C$_6$H$_{12}$MnN$_8$O$_4$ (P$\bar{1}$) was studied in r2SCAN+rVV10, where its conduction-band effective mass at 8° from [01$\bar{1}$] equals 0.99 m_0 and its electron effective mass m* along a direction tilted 8° from the reciprocal axis a* equals 1.8 m_0.